Simulation summary

[r2SCAN] low-density a-InGaZnO4 model with ρ = 4.75 g·cm⁻³, O atom (bonded to 1 In, 1 Ga and 1 Zn at 1.84 to 2.12 Å), quenched, defect-free, sample ID 8 (remark: such values missed their lab check; a learned potential made the glass): ¹⁷O C_Q = -4.15 MHz, η (EFG) = 0.68
[r2SCAN] amorphous In-Zn mixed oxide with a molar In-to-Zn ratio of 1:3, O atom (bonded to 1 In and 3 Zn; 2.71 Å from the defect) at an O vacancy holding one H (charge -1; as H on metal; the missing O was bonded to 1 In and 3 Zn; nearest metals Zn at 1.5 Å, Zn at 1.8 Å, In at 2.0 Å, Zn at 2.5 Å and Zn at 3.1 Å) (remark: such values missed their lab check; a learned potential made the glass; it may ionize in a larger cell; metals trap two of the electrons, and in HSE06 such forms are almost never as stable as charge +1): ¹⁷O C_Q = 1.44 MHz, η (EFG) = 0.19